1. Cr2VSe2Te4, 2D slab: r2SCAN density of states within about 0.4 eV of the Fermi energy 0.407 states/eV per atom, near-EF spin polarization 44.14 %, largest single-site spin moment (m_max) 2.613 μB
2. δ-MoN in P63mc, S substituting for N (site 2 of 2), 1 in 16: PBE density of states within about 0.4 eV of the Fermi energy 0.434 states/eV per atom
3. MoHfN2 in P-6m2: r2SCAN density of states within about 0.4 eV of the Fermi energy 0.543 states/eV per atom
4. B20 NiSi in P213, Fe substituting for Ni, 1 in 16: PBEsol (remark: doubtful: the average over energy may be far from the value at the Fermi level itself, and can even change the other way) density of states within about 0.4 eV of the Fermi energy 0.342 states/eV per atom
5. Zr2SiGe in P2_1/m: PBE density of states within about 0.4 eV of the Fermi energy 0.329 states/eV per atom
6. MnP-type PdSi in Pnma, Ga substituting for Si, 12.5% Ga: PBE density of states within about 0.4 eV of the Fermi energy 0.268 states/eV per atom
7. V5B2Si in Fmmm, C substituting for B, 1 in 8: TPSS density of states within about 0.4 eV of the Fermi energy 0.428 states/eV per atom
8. LiPt in Pm-3m, neutral N interstitial, 32-atom cell: PBE density of states within about 0.4 eV of the Fermi energy 0.384 states/eV per atom